Compound; System; Theory; Remark; lg of the uptake rate on TiN(100) relative to that on Si3N4, at 150 °C; lg of the uptake rate on TiN(100) relative to that on Si3N4, at 250 °C; lg of the uptake rate on TiN(100) relative to that on Si3N4, at 350 °C
clean TiN(100) slab versus an a-Si3N4 slab with mixed termination (4.3 NH2 + 4.3 NH per nm²); "initial uptake of bis(cyclopentadienyl)ruthenium after the inhibitor acetylacetone (enol) (100 Pa; a full layer wherever it stays), p_precursor = 10 Pa"; transition-state theory on rev-vdW-DF2//r²SCAN+rVV10 (no better than guessing on published processes); "this method missed its lab check on sticking probabilities; first steps on ideal surfaces, not a film's selectivity; one patch of a glass that a learned potential made; the slab has a lower form; this approach missed its lab check on selectivity; uptake on TiN(100) may be too low"; -40.2; -32.3; -26.9